First-principles data

Calculations on the loss of H⁺ from [FeF(H$_2$O)$_5$]⁺ to give [FeF(OH)(H$_2$O)$_4$] in water with PBE0-D3(BJ)/SMD//B3LYP-D4 with 12 explicit outer waters (remark: the same calculation in ωB97M-V/SMD missed its lab check; the method's mean absolute error on like measurements is 2.2 log units) yield a pK_a at 25 °C of 8.4.
With r²SCAN, we obtain for Fe interstitial at the 90° Shockley partial dislocation in cubic elemental silicon (Fd$\bar{3}$m) (Burgers vector 1/6⟨112⟩, line along ⟨110⟩, glide plane (111), core structure: glide set, with the single-period reconstruction, one defect per 15.4 Å of line) a distance between Fe and its closest neighboring atom at the core, charge +1 of 2.37 Å, a Löwdin charge on Fe at the dislocation core in charge state +1 of 0.78 e, a m$_{Hirshfeld}$(Fe) at the dislocation core, q = +1 of 2.56 μB, a distance r from the core center, most stable site, charge state +1 of 0.9 Å and an excess Voronoi volume of its most stable site in the clean dislocation core, for charge state +1 of 1.8 %.
Calculations on the migration of a substitutional Ti impurity atom into a neighboring V_Rh in cubic metallic rhodium (Fm$\bar{3}$m) (jump vector (0, 0.5, 0.5) in fractional coordinates, jump length 2.69 Å) with RPBE (remark: not checked against measurements) yield a forward hop barrier of 1.03 eV.
Calculations on an F atom (bonded to Ta; F-Ta 1.87 Å; one of 4 alike) of intact adsorbed TaF5 on amorphous SiO2 with 4.1 OH per nm² (coverage 0.69 per nm²) with HSE06 ΔSCF on r2SCAN+rVV10 geometries (remark: its lab check passed, but had no case like this; one small patch, and a learned potential made the glass; the surface is metastable, as it has a lower form) yield a F 1s binding energy (referenced to the vacuum level of the adsorbate-free surface, calibrated to one measured line) of 691.49 eV.
Calculations on anatase TiO$_2$:Nd,F (1 Nd replacing Ti, 1 F replacing O, 8-formula-unit cell) (most stable configuration found, fully relaxed cell, monoclinic Cm, parent anatase axes with a ≤ b, monodomain, constant strain, T = 0 K) with PBEsol (remark: the same calculation in r2SCAN+rVV10 missed its lab check; the cell is polar, so this may be a frozen ferroelectric's response) yield an effective k value along b over ±1 MV/cm of 115, a field-induced polarization along b at 1 MV/cm of 10.09 μC/cm² and an energy stored per unit volume in a 1 MV/cm field parallel to b of 3.69 J/cm³.
Calculations on an O atom (bonded to 2 Ga and 1 Zn at 1.87 to 2.00 Å) in amorphous InGaZnO4 (cooled at 270 K/ps) (defect-free, quenched sample 3) with r²SCAN (remark: such values missed their lab check; a learned potential made the glass) yield a ¹⁷O NMR quadrupolar coupling parameter C_Q of 5.58 MHz and an electric field gradient asymmetry parameter of 0.29.
Calculations on the bound F–vacancy pair, with the vacancy on the Co site, in cubic cobalt monoaluminide (Pm$\bar{3}$m) (F with 1 Co and 4 Al neighbors, including Co vacancy formation, chemical potentials from gaseous F$_2$ for F and the pure element for Co) with r2SCAN+rVV10 on rescaled r2SCAN geometries (remark: not checked against measurements; run without spin, though r2SCAN would give the crystal moments) yield a heat of solution without zero-point correction of -0.40 eV and a heat of solution with the ZPE correction calculated in r2SCAN of -0.40 eV.
With HSE06, we obtain for w-GaN:Sc with Sc at 8.33% of cation sites (σ = 0, single SQS configuration, Ga$_{44}$Sc$_4$N$_{48}$) an a of 3.213 Å and a cell parameter c of 5.192 Å.
With ωB97X-D3(BJ), we obtain for gaseous HfBr2⁻ (doublet, anion of: hafnium dibromide) a Hirshfeld atomic charge of Hf of -0.25 e, a per-atom Br Hirshfeld charge of -0.37 e, a Hirshfeld atomic spin population of hafnium of 0.98 and a Hirshfeld spin population on each Br atom of 0.01.
With r2SCAN on HSE06 geometries, we obtain for O at an interstitial site next to the C self-interstitial in 4H-carborundum (4H polytype, charge -1, spin 1/2, about Cs symmetry, nucleus: O with 1 C at 1.42 Å and 3 Si at 1.93 to 1.94 Å, part of the defect, 2.22 Å from the atom with the most spin) a ¹⁷O NQCC of -8.33 MHz and an atomic spin population (Voronoi partitioning) of 0.003 electrons.
With ωB97M-V/SMD//B3LYP-D4 with 12 explicit outer waters, we obtain for aqueous [Pt(C3H2O4)(H2O)2] (square planar, singlet, ligand bound by 2 carboxyl O; ligand, in any protonation state: malonate) a net IAO charge on the outer-sphere waters of 0.12 e.
Calculations on the gas-phase reaction InCl3 + HF → InFCl2 + HCl with transition-state theory on PBE0-D3(BJ)//ωB97M-V (remark: not checked against measurements; the saddle lies below the separated products; the barrier from the reactants' complex may be much higher) yield a log10 of the pseudo-first-order rate coefficient (s⁻¹) at 200 °C under 100 Pa of the co-reactant of 1.1, a log10 of the pseudo-first-order rate coefficient (s⁻¹) at 300 °C under 100 Pa of the co-reactant of 2.2 and a log10 of the pseudo-first-order rate coefficient (s⁻¹) at 400 °C under 100 Pa of the co-reactant of 2.6.